Calculated properties

MgZnO2 [P-4m2], (100) surface, 4.9 Å film
functional: PBEsol+D3(BJ)
ionization potential: 5.51 eV

Sc6Al2CN [I4/mmm], Zn substituting for Al, 1 in 6
functional: DFT-HSE06
D(E) averaged from about 0.4 eV below to about 0.4 eV above EF: 0.244 states/eV per atom